{"compound": "AlGa₂B₃N₃P₃", "space_group": "P31m", "method": "DFT (r2SCAN)", "electron effective mass [electron masses]": 0.26}
{"compound": "Hf₂TiS₆", "space_group": "C2/m", "system": "two-dimensional structure, 1 monolayer", "method": "DFT (PBE)", "electron affinity [eV]": 5.68}